Computed values

- VNbMn₂O₇ (Cm, no. 8): PBE (remark: doubtful: it includes the strain energy of another functional's geometry) E_form -2.11 eV per atom
- PtPdSe₂S₂ (P1̄, no. 2): r2SCAN (remark: doubtful: it includes the strain energy of another functional's geometry) E_form -0.34 eV per atom
- Al₄ZrHf₃N₈ (P3̄m1, no. 164): PBEsol (remark: doubtful: it includes the strain energy of another functional's geometry) E_form -1.51 eV per atom
- L12 GaFe₃ (Pm3̄m, no. 221): MACE-MPA-0 (machine-learned potential) E_form -0.09 eV per atom
- defect chalcopyrite CdIn2Te4 (I-4): PBEsol+D3(BJ) E_form -0.25 eV per atom
- Zn₃MgO₄ (Pm3̄m, no. 221): r2SCAN E_form -1.89 eV per atom
- Sb₃In₂GaSe₆Te₃, 2D slab: LDA (remark: doubtful: it includes the strain energy of another functional's geometry) E_form -0.26 eV per atom
- HgCd₃SeTe₃ (Cm, no. 8): PET-OMat-S+D3(BJ) (machine-learned potential) E_form -0.32 eV per atom
- Si₆Ge₃CSn₂ (P1, no. 1): PBEsol E_form 0.19 eV per atom
- Cs2PdHgI6 (I4/mmm): PBEsol (remark: doubtful: it includes the strain energy of another functional's geometry) E_form -0.97 eV per atom
- NbSSe (R3m, no. 160): SevenNet-l3i5 (machine-learned potential) (remark: doubtful: it includes the strain energy of another functional's geometry) E_form -0.90 eV per atom
- Ga₃CuCo (P3m1, no. 156): PBEsol (remark: doubtful: it includes the strain energy of another functional's geometry) E_form -0.22 eV per atom